{"formula": "monoclinic AgCuGa2Te2Se2", "sg": "C2, No. 5", "case": "N at the Te position", "xc": "r²SCAN+rVV10 with HSE06 band edges", "(0/-1) defect level above the top of the valence band [eV]": 0.04, "(0/-1) defect level below the bottom of the conduction band [eV]": 1.15}